First-principles data

Crystal	Space group	Method	Remark	Electronic contribution to the electro-optic coefficient r31 [pm/V]	Electronic contribution to the electro-optic coefficient r21 [pm/V]	Electronic contribution to the electro-optic coefficient r32 [pm/V]	Electronic contribution to the electro-optic coefficient r62 [pm/V]	Electronic contribution to the electro-optic coefficient r53 [pm/V]	Electronic contribution to the electro-optic coefficient r22 [pm/V]
triclinic Lu$_{5}$Y$_{11}$O$_{24}$	P1	r²SCAN	signs depend on the cell's orientation	-0.02	-0.02	0.00	-0.02	-0.02	0.00